Calculated properties

When CaCs2O4Sn in P2/m, no. 10 is calculated with TM, the average electron effective mass is 0.32 m0.
We ran DFT (r2SCAN) on Ag2FeS4Sn in Fmm2, no. 42 (under biaxial strain of +2% in the (001) plane) and found that its net magnetic moment μ is 0.00 μ_B/atom.
We ran DFT-PBEsol on Au3Co3Fe in Cm, no. 8 and found that its crystal density is 14.40 g cm⁻³, its average nearest-neighbor distance is 2.489 Å, its unit cell dimension a is 11.15 Å, its unit cell dimension b is 2.751 Å, its c is 6.590 Å and its β (conventional cell) is 109.9 °.
When O9Sc2Sr3Zr in P-3m1, no. 164 is calculated with DFT (r2SCAN), the crystal density is 4.627 g cm⁻³, the average nearest-neighbor distance is 2.225 Å, the unit cell dimension a is 5.832 Å, the c is 7.163 Å and the mean distance d_avg of the 6 nearest atoms from the Zr site is 2.064 Å.
When AlBr6Sr in Fm-3m, no. 225 is calculated with AM05, the formation energy is -1.37 eV atom⁻¹.
We ran HSEsol on CGeSiSn in I2_12_12_1, no. 24 (uniaxial ε_[010] = +2%, ε⊥ = 0) and found that its computed lowest direct bandgap is 1.392 eV.
When Hf2RuTi in P4/mmm, no. 123 (under biaxial strain of +1.5% in the (001) plane) is calculated with DFT-PBEsol, the DOS near EF (about ±0.2 eV) is 1.391 states/eV per atom, the average band velocity magnitude at EF is 2.853 10⁵ m/s and the mean in-plane stress σ∥ (positive = tensile) is 3.314 GPa.
When Li2O in Pnma (-1.5% uniaxial strain along [001]) is calculated with hybrid DFT (HSE06) (remark: doubtful: the differences between the cells may be largely numerical noise or rounding), the average electron effective mass is 0.77 m0.
We ran rVV10 on C8H6S2 in P2_1/c, no. 14 (shear strain of +1.2% between the [001] and [010] directions) and found that its lowest optical phonon frequency at Γ (imaginary shown as negative) is 35.76 cm⁻¹.
When Hg2Cd6S7Se in P3m1 is calculated with DFT (r2SCAN), the unit cell dimension a is 4.201 Å, the c is 27.33 Å, the crystal density is 5.483 g cm⁻³ and the average nearest-neighbor distance is 2.561 Å.
When S5TeTi3 in P31m, no. 157 (lattice parameters set to Hf3S5Te values) is calculated with HSE06+D3(BJ), the computed band-gap energy is 1.02 eV.
When Ga2Sb2Se3Te3 in P2/m, no. 10 is calculated with HSE06+D3(BJ), the formation energy is -0.25 eV atom⁻¹.
When Ag6Au2Sb in Immm, no. 71 is calculated with DFT-PBEsol, the Hill-averaged shear modulus GH is 29.05 GPa, the Young's modulus E in the Hill approximation is 80.53 GPa, the VRH Poisson's ratio is 0.386, the longitudinal sound velocity vl (polycrystalline) is 3.585 km s⁻¹, the S-wave velocity of the polycrystalline material is 1.544 km s⁻¹ and the Debye temperature ΘD from the average sound velocity is 199.7 K.
When Ag5Si3 in C2/m is calculated with DFT (r2SCAN), the DOS near EF (about ±0.2 eV) is 0.310 states/eV per atom.
We ran vdW-DF2 on CSi7 in R-3m, no. 166 (remark: doubtful: it includes the strain energy of another functional's geometry) and found that its formation energy is 0.39 eV atom⁻¹.
When LuScCu2O2Se2 in P4mm is calculated with DFT-PBEsol (remark: doubtful), the average electron effective mass is 0.22 m0.
When wurtzite HgTe is calculated with PET-OMat-S+D3(BJ) (machine-learned potential), the bulk elastic modulus is 41 GPa. When HgTe (zincblende, F-43m) is measured, the bulk modulus is 43 GPa.
We ran WC on Fe3CoPdIr in P3m1 and found that its DOS near EF (about ±0.2 eV) is 1.120 states/eV per atom, its degree of spin polarisation around EF is 0.67 % and its max. atomic spin moment ms is 2.643 Bohr magnetons.
When IrKO2 in P-3m1, no. 164 is calculated with DFT-PBEsol, the computed lowest direct bandgap is 1.855 eV.
We ran DFT-PBEsol on CrMnNb2 in Fm-3m, no. 225 and found that its DOS near EF (about ±0.2 eV) is 0.795 states/eV per atom, its average band velocity magnitude at EF is 4.008 10⁵ m/s, its Hill-averaged shear modulus GH is 85.56 GPa, its Young's modulus E in the Hill approximation is 228.4 GPa, its single-crystal elastic constant C11 is 419.7 GPa and its single-crystal elastic constant C12 is 135.5 GPa.
We ran SCAN+rVV10 on Ge3Sb2Se3Te3 in R3m, no. 160 (remark: doubtful: it includes the strain energy of another functional's geometry) and found that its formation energy is -0.11 eV atom⁻¹.
When Al2In2P5Sb in I-4m2, no. 119 is calculated with hybrid DFT (HSE06) (remark: doubtful: it includes the strain energy of another functional's geometry), the formation energy is -0.23 eV atom⁻¹.
When Br3CF3Ge in C2/m, no. 12 (1 GPa) is calculated with HSE06+D3, the computed lowest direct bandgap is 4.776 eV and the orientationally averaged effective hole mass (harmonic average) is 1.780 m0.
We ran DFT-PBEsol on Ni5Cu7 in P3m1 (at 1.5 GPa) and found that its DOS near EF (about ±0.4 eV) is 0.936 states/eV per atom, its degree of spin polarisation around EF is -33.16 % and its max. atomic spin moment ms is 0.444 Bohr magnetons.